DFT results

Formula  Space group  System  Method  Remark  Result  expt.
Y2Ta2O5N2  I4_1/amd, no. 141  -  DFT-r2SCAN  -  calculated VBM–CBM gap 2.12 eV  Y2Ta2O5N2 (Fd-3m): optical gap = 2.2 eV (powder)
Ti3Fe3AlSb3  Imm2, no. 44  -  DFT-HSE06  -  calculated VBM–CBM gap 1.28 eV  -
Y3GaS6  Cmc2_1, no. 36  -  DFT-r2SCAN  -  E_form -2.02 eV atom⁻¹  -
InGaF4  Pnma, no. 62  (010) surface  DFT-r2SCAN  -  surface energy σ 0.09 J/m2  -
Fe7Co8Te2  P4mm, no. 99  -  DFT-r2SCAN  -  mass density 8.02 g/cc; energy above the convex hull of competing phases 87 meV per atom; cohesive energy of the solid 4.54 eV atom⁻¹; D(E_F) 0.39 per eV per atom  -
CsNaIn2F6  Pc, no. 7  -  DFT-r2SCAN  -  magnetization M 0.00 Bohr magnetons per atom  -
MoGeSi  Pnma, no. 62  -  DFT (LDA)  -  mean atomic volume 13.8 A^3/atom  -
Li9Mg8Ni2  Cmmm, no. 65  -  DFT-r2SCAN  -  E_form -0.02 eV atom⁻¹  -
LaPrNi8Ru2  C222, no. 21  -  DFT-r2SCAN  4f moments left out  magnetization M 0.51 Bohr magnetons per atom  -
Ca3Zn3Sb4  I-43d, no. 220  -  DFT-HSE06  -  calculated VBM–CBM gap 0.96 eV  -
ZrGaGe2  Cmcm, no. 63  (001) surface  DFT-r2SCAN  -  electron work function 4.21 eV  -
ZrTiFeNiSb2  P2_1/m, no. 11  -  DFT-HSE06  -  calculated VBM–CBM gap 0.00 eV  -